First-principles data

Task: estimate the LAK on r2SCAN geometries result for an O atom (bonded to 1 In, 1 Ga and 1 Zn; 2.70 Å from the defect) at an O vacancy holding two H (charge +2; as one H on metal and a hydroxyl; the missing O was bonded to 2 In and 1 Zn; nearest metals In at 2.0 Å, Zn at 2.5 Å, Zn at 2.8 Å, Zn at 3.7 Å and Ga at 4.0 Å) in amorphous InGaZnO4 with a low mass density of 4.75 g cm⁻³ (remark: such values missed their lab check; a learned potential made the glass; includes a lasting rearrangement of the glass).
Answer: C_Q (e²qQ/h) of ¹⁷O 4.40 MHz